[DFT-r2SCAN] NaSr3BiO6 in R-3c: modulus of rigidity = 48.9 GPa, E = 124 GPa, Poisson's ratio ν = 0.26, density = 5.84 g/cc, incompressibility K = 86.8 GPa, AU = 0.15
[r2SCAN+rVV10] C7H6Cl4N2O2 in Cc: modulus of rigidity = 5.3 GPa, E = 14.2 GPa, Poisson's ratio ν = 0.33, density = 1.80 g/cc, incompressibility K = 13.5 GPa, AU = 2.3
[r2SCAN+U] triclinic CoAs2Te2O10 in P-1: modulus of rigidity = 66.1 GPa, E = 168 GPa, Poisson's ratio ν = 0.27, density = 6.15 g/cc, incompressibility K = 118 GPa, AU = 0.70
[DFT-r2SCAN] Cu2AuGe4 in C2/m: modulus of rigidity = 25.9 GPa, E = 71.6 GPa, Poisson's ratio ν = 0.38, density = 8.53 g/cc, incompressibility K = 100 GPa, AU = 0.56
[DFT-r2SCAN] half-Heusler HfIrBi in F-43m: modulus of rigidity = 62.5 GPa, E = 165 GPa, Poisson's ratio ν = 0.32, density = 14.6 g/cc, incompressibility K = 151 GPa, AU = 0.00
[DFT-r2SCAN] Nd2Ti2O7 in P21: modulus of rigidity = 78.5 GPa, E = 202 GPa, Poisson's ratio ν = 0.29, density = 6.04 g/cc, incompressibility K = 154 GPa, AU = 0.55 [observed: Nd2Ti2O7 (P21/m): density 5850 kg/m³, or 5.85 g/cm³]
[DFT-r2SCAN] rhombohedral Y2Ru3Zn in R-3m: modulus of rigidity = 43.1 GPa, E = 118 GPa, Poisson's ratio ν = 0.36, density = 8.51 g/cc, incompressibility K = 142 GPa, AU = 0.64
[DFT-r2SCAN] orthorhombic TiMo3B4 in Amm2: modulus of rigidity = 208 GPa, E = 507 GPa, Poisson's ratio ν = 0.22, density = 7.67 g/cc, incompressibility K = 300 GPa, AU = 0.09
[DFT-r2SCAN] tetragonal NiRh4Ir4 in I4/mmm: modulus of rigidity = 176 GPa, E = 444 GPa, Poisson's ratio ν = 0.26, density = 16.8 g/cc, incompressibility K = 311 GPa, AU = 0.27
[DFT-r2SCAN] hexagonal La3NiPt2Zn3 in P-62m: modulus of rigidity = 25.5 GPa, E = 69.5 GPa, Poisson's ratio ν = 0.36, density = 9.24 g/cc, incompressibility K = 81.8 GPa, AU = 0.76
[r2SCAN+rVV10] monoclinic Au2InTe3 in Cc: modulus of rigidity = 11.8 GPa, E = 33.2 GPa, Poisson's ratio ν = 0.40, density = 7.83 g/cc, incompressibility K = 56.5 GPa, AU = 1.5
[DFT-r2SCAN] orthorhombic YGaAl in Pnma: modulus of rigidity = 55.9 GPa, E = 137 GPa, Poisson's ratio ν = 0.22, density = 5.02 g/cc, incompressibility K = 81.8 GPa, AU = 0.41
[DFT-r2SCAN] hexagonal HfTi5 in P-62m: modulus of rigidity = 50.4 GPa, E = 132 GPa, Poisson's ratio ν = 0.31, density = 6.37 g/cc, incompressibility K = 115 GPa, AU = 0.05
[DFT-r2SCAN] orthorhombic SrAuGa in Imm2: modulus of rigidity = 23.1 GPa, E = 60.5 GPa, Poisson's ratio ν = 0.31, density = 8.21 g/cc, incompressibility K = 49.1 GPa, AU = 0.65
[DFT-r2SCAN] SrO in P63/mmc: modulus of rigidity = 52.5 GPa, E = 132 GPa, Poisson's ratio ν = 0.26, density = 5.03 g/cc, incompressibility K = 92.1 GPa, AU = 0.12 [observed: SrO (Fm-3m): shear modulus 58.7 GPa, Poisson's ratio 0.212 (300 K, Hill average of single-crystal elastic constants), density 4.9 g/cm³, bulk modulus 91.2 GPa (adiabatic); SrO (cubic, Fm-3m): Young's modulus 143 GPa (polycrystal, 293 K, isotropic average from single-crystal data)]
[DFT-r2SCAN] NaMo3Se3 in P63/m: modulus of rigidity = 20.2 GPa, E = 52.0 GPa, Poisson's ratio ν = 0.29, density = 6.08 g/cc, incompressibility K = 30.4 GPa, AU = 5.8
[DFT-r2SCAN] monoclinic BaCaCuF7 in P2_1/c: modulus of rigidity = 24.5 GPa, E = 64.7 GPa, Poisson's ratio ν = 0.32, density = 4.45 g/cc, incompressibility K = 58.9 GPa, AU = 0.83
[DFT-r2SCAN] SrNiCuSi in P63mc: modulus of rigidity = 38.1 GPa, E = 98.5 GPa, Poisson's ratio ν = 0.29, density = 5.23 g/cc, incompressibility K = 75.9 GPa, AU = 2.5
[r2SCAN+rVV10] triclinic C9H14N3O10S3Sm in P-1: modulus of rigidity = 10.5 GPa, E = 27.4 GPa, Poisson's ratio ν = 0.31, density = 2.32 g/cc, incompressibility K = 22.1 GPa, AU = 1.7
[DFT-r2SCAN] trigonal La3ZnAl2 in P-3m1: modulus of rigidity = 27.5 GPa, E = 69.5 GPa, Poisson's ratio ν = 0.26, density = 5.40 g/cc, incompressibility K = 48.8 GPa, AU = 1.3
[r2SCAN+rVV10] rhombohedral Zr2CBi2 in R-3m: modulus of rigidity = 23.8 GPa, E = 62.9 GPa, Poisson's ratio ν = 0.32, density = 8.98 g/cc, incompressibility K = 48.0 GPa, AU = 12
[DFT-r2SCAN] cubic Ca3Ir4Si4 in I-43m: modulus of rigidity = 59.5 GPa, E = 157 GPa, Poisson's ratio ν = 0.32, density = 8.14 g/cc, incompressibility K = 145 GPa, AU = 0.03
[DFT-r2SCAN] monoclinic BiScO4 in P2/c: modulus of rigidity = 68.9 GPa, E = 180 GPa, Poisson's ratio ν = 0.30, density = 6.97 g/cc, incompressibility K = 150 GPa, AU = 0.64
[r2SCAN+U] tetragonal ZnMnSnO4 in P4_122: modulus of rigidity = 62.2 GPa, E = 165 GPa, Poisson's ratio ν = 0.32, density = 5.97 g/cc, incompressibility K = 154 GPa, AU = 0.27